Computed values

underdense amorphous InGaZnO<sub>4</sub> of density 4.75 g/cm³, O atom (bonded to 2 In and 1 Ga at 1.85 to 2.12 Å), melt-quench model no. 8, without defects; r²SCAN (remark: such values missed their lab check; a learned potential made the glass); quadrupole coupling C_Q of ¹⁷O: 5.11 MHz; field-gradient asymmetry η: 0.56
amorphous ternary oxide containing indium and zinc in a mole ratio of 2 to 1, O atom (bonded to 3 In and 1 Zn; 2.75 Å from the defect) at interstitial H (charge +1; as a hydroxyl; nearest metals Zn at 2.4 Å, In at 2.7 Å, In at 2.7 Å, Zn at 2.8 Å and In at 2.9 Å); HSE06 on r²SCAN geometries (remark: such values missed their lab check; a learned potential made the glass; includes a lasting rearrangement of the glass; the sign means little, as η is near 1); quadrupole coupling C_Q of ¹⁷O: 3.00 MHz